| Formula | Space group | Functional | Remark | Result |
|---|---|---|---|---|
| Cu3 In1 S4 Ti1 | No. 11 | HSE06 | - | calculated least direct gap 2.57 eV; calculated band gap with spin-orbit coupling 2.21 eV |
| Ca8 In1 Pt2 | No. 12 | r2SCAN | - | volume 30.9 Å³ per atom |
| BiCuO2 | C2/m | r2SCAN shifted to the HSE06 gap | - | refractive index at long wavelengths 2.33; electronic permittivity 5.44; refractive index at 589 nm 2.49; birefringence at long wavelengths 0.136; birefringence at 589 nm 0.167; onset of direct absorption at 1 per μm 2.65 eV |
| Cs2 Pb1 Pu1 Se4 | No. 10 | r2SCAN+rVV10 | - | hole mass (at 5° from a) 0.53 m_e; hole mass (along b) 1.1 m_e; hole mass (at 5° from the normal to the ab plane) 3.1 m_e |
| Ge1 Ir3 La2 | No. 166 | r2SCAN | - | interband ε2 (0.5 eV) 80; interband ε2 (0.75 eV) 54; interband ε2 (1 eV) 34; interband ε2 (1.25 eV) 29; interband ε2 (1.5 eV) 29; interband ε2 (2 eV) 22 |
| CsKMg2Bi2 | P4mm | r2SCAN+rVV10 | - | electrons per atom (filled shells, Cs 5p) 6.0; band centre from the valence band top (filled shells, Cs 5p) -9.40 eV; electrons per atom (filled shells, K 3p) 6.0; band centre from the valence band top (filled shells, K 3p) -15.13 eV; electrons per atom (filled shells, Bi 6s) 1.8; band centre from the valence band top (filled shells, Bi 6s) -10.15 eV |
| Ag3 Br6 Cl2 Os1 | No. 12 | r2SCAN+rVV10 | - | electrons per atom (filled shells, Cl 3p) 5.5; band centre from the Fermi level (filled shells, Cl 3p) -3.19 eV |
| Ca1 Pt2 Zn3 | No. 191 | r2SCAN | - | width of hyperbolic range 0.00 eV; mean interband ε2 from 800 to 2500 nm 28 |
| Ru2 Sc5 | No. 15 | r2SCAN | - | unscreened plasma energy of free electrons 1.85 eV; least unscreened plasma energy over polarisations 1.53 eV; lowest plasmon 11.80 eV; sunlight absorbed by an opaque piece 44 %; daylight through a 10 nm film 21 %; width of hyperbolic range 0.00 eV |
| TiVSi2As2 | P4mm | r2SCAN | - | formation energy -0.55 eV per atom |
| F5 Ge2 O1 | No. 12 | r2SCAN | - | bulk modulus 82 GPa |
| Co1 Mg14 Mn1 O16 | No. 123 | r2SCAN+U | - | distance to the next valence band of its spin 0.12 eV |
| Br3 In1 Li2 | No. 115 | r2SCAN+rVV10 | - | electron density of states mass 0.42 m_e; effective density of conduction states at 300 K 6.9e+18 per cm³; distance to the next conduction band 2.01 eV; hole mass 1.8 m_e; hole density of states mass 6.1 m_e; effective density of valence states at 300 K 3.8e+20 per cm³ |
| scheelite-type praseodymium(III) arsenate | - | HSE06 | 4f levels left out | calculated least direct gap 6.22 eV |
| Cr1 Mn1 O12 V4 | No. 1 | r2SCAN+U | - | gap slope with pressure -9.3 meV/GPa; calculated gap slope with log volume 0.64 eV; calculated least direct gap slope with log volume 0.85 eV; log moment slope with log volume 0.05; hydrostatic bulk modulus 68.2 GPa |
| Al1 Fe1 Mn1 Si1 | No. 47 | r2SCAN | - | permittivity at 633 nm (ε1) 4.6; permittivity at 633 nm (ε2) 21 |